Calculations on BaMgAg (Pnma) with DFT (r2SCAN) yield a lattice constant a of 8.125 Å, a lattice constant b of 4.901 Å and a lattice constant c of 9.279 Å. Calculations on the (10-10) surface of Sc3Ru3Ge2Si (P-62m) (6.0 Å film) with hybrid DFT (HSE06) yield a density of states within about 0.2 eV of the Fermi level of 0.484 states/eV per atom. With hybrid DFT (HSE06), we obtain for the (10-10) Hf3Sc2N4 surface (P-3m1) (11.0 Å film) a density of states within about 0.2 eV of the Fermi level of 0.278 states/eV per atom. With PET-OMat-S+D3(BJ) (machine-learned potential), we obtain for Al2Se3 (Cmc21) a formation energy of -0.82 eV per atom. Measurements on Al2Se3 (phase not stated) find a formation enthalpy of -135 kcal/mol (298 K). With DFT (r2SCAN), we obtain for SnSe (I4/mmm) a density of states within about 0.2 eV of the Fermi level of 0.024 states/eV per atom. With optB86b-vdW, we obtain for a Ga atom occupying a Sn lattice site (site 2 of 3) in Sn4Zn3AgCa2 (C222) (1 in 12) a density of states within about 0.4 eV of the Fermi level of 0.279 states/eV per atom. Calculations on the (010) ordered ZnS0.25Se0.75 surface (Cm) (9.8 Å film) with DFT-PBEsol yield a surface energy of 0.43 J/m². Calculations on MnLiNaBr2Cl2 (Pm) with DFT (r2SCAN) (remark: doubtful) yield an electron effective mass of 2.03 electron masses. Calculations on Cu3Pt2Co3 (Pmmm) with DFT (r2SCAN) yield a lattice constant a of 3.759 Å, a lattice constant b of 3.766 Å and a lattice constant c of 7.107 Å. With DFT (LDA), we obtain for the (110) surface of ZrAu2 (I4/mmm) (12.5 Å film) a work function of 4.49 eV. Calculations on the (10-10) Al3AuSc2 surface (P63/mmc) (13.9 Å film) with r2SCAN+SOC yield a density of states within about 0.2 eV of the Fermi level of 0.746 states/eV per atom. Calculations on VMo4Si3 (I4/mcm) with PBEsol+DMFT yield a largest lasting moment of a d shell in the paramagnet of 0.191 μB, a largest instantaneous moment of a d shell of 1.849 μB and a mass enhancement of the quasiparticles of 1.153. With DFT (r2SCAN), we obtain for CuLuAs2 (P4/nmm) a calculated band gap of 0.00 eV. Calculations on the (111) Sn2Sc6N surface (Fm-3m) (5.1 Å film) with MACE-MPA-0 (machine-learned potential) yield a surface energy of 0.99 J/m². Calculations on neutral F in an interstitial position in Ga6P3As2Sb (Pm) (24-atom cell) with DFT-PBEsol yield a calculated widest gap near the Fermi level of 0.398 eV and a calculated gap between filled and empty levels of 0.000 eV. Calculations on the (100) Ag2BaBSe4 surface (I-42m) (6.8 Å film) with DFT (r2SCAN) yield a mean distance to the nearest neighbour of 2.345 Å, a distance between the film's outermost nuclei of 5.971 Å and a shortest distance between two atoms of 2.050 Å.